Simulation summary

We ran r²SCAN on Cu₃Ru (Pm3̄m, cubic) and found that its atomic volume is 12.1 Å3/atom. We ran r²SCAN on Be2Zn3SSe4 (R3m) (at 2 GPa) and found that its lowest Γ-point phonon frequency excluding acoustic modes (imaginary reported as negative) is 42.86 cm⁻¹, its mean electronic dielectric constant ε_∞ is 5.861, its directionally averaged long-wavelength refractive index is 2.421 and its n_e − n_o is 0.018. We ran r²SCAN on AlB2N3 (I-4m2) (-0.5% biaxial strain in the (001) plane) and found that its atomic volume is 7.2 Å3/atom. We ran PBEsol on H₂HfS (R3m, rhombohedral) (remark: doubtful: two programs disagree under PBEsol) and found that its calculated band gap E_g is 0.23 eV.